DFT results

rock-salt MgO, K_Mg, net charge -1 e | DFT-r2SCAN | K self-force constant (same in all directions): 15.1 eV/Å²